Calculated properties

Compound, Space group, Case, Theory, Remark, Threshold defect concentration (lowering the lattice thermal conductivity at 300 K by 10%) [cm⁻³], Threshold defect concentration (lowering the lattice thermal conductivity at 300 K by 50%) [cm⁻³]
3C-SiC, F-43m, "O on C's site, charge +1, 1 unpaired electron, no free-carrier scattering", HSE06 (partly with r²SCAN force constants) + T-matrix and Boltzmann transport, the same calculation in r2SCAN missed its lab check on dopants that give free carriers; the defect's scattering is probably a little low; leaves out scattering by the defect's spin or reorientation, 3.9e+18, 1.1e+20